Simulation summary

GGA-PBE predicts that hexagonal GeO2(0001) (9.5 Å film) has a conduction band minimum below the vacuum level of 4.9 eV. rev-vdW-DF2 gives a nanosheet of MoO2Br2 (space group Cc, monoclinic) (2 layers) a conduction band minimum below the vacuum level of 5.9 eV. LAK predicts that a thin film exposing the (001) face of ordered Sn0.5Ge0.5O2 (about 8 Å thick ({101} on the underlying tetragonal axes), with Se for the outermost O) has a conduction band minimum below the vacuum level of 5.1 eV. PBE+D3 gives a nanosheet of BiInSe3 (space group P2_1/m, monoclinic) (1 layer) a conduction band minimum below the vacuum level of 5.1 eV. PBE+D3(BJ) predicts that a nanosheet of Zn2NCl (space group R3m, rhombohedral) (1 layer) (remark: doubtful) has a conduction band minimum below the vacuum level of 3.6 eV. WC gives a thin film exposing the (001) face of SrSnP (about 9 Å thick (on the ordered crystal's own axes), with In for the outermost Sn) a conduction band minimum below the vacuum level of 4.6 eV. rev-vdW-DF2 gives a nanosheet of WSeTe (space group P-3m1, trigonal) (4 layers) a conduction band minimum below the vacuum level of 3.4 eV. HSEsol gives a sheet of TaReS4 (space group Pm) (3 layers) (remark: doubtful) a conduction band minimum below the vacuum level of 4.5 eV.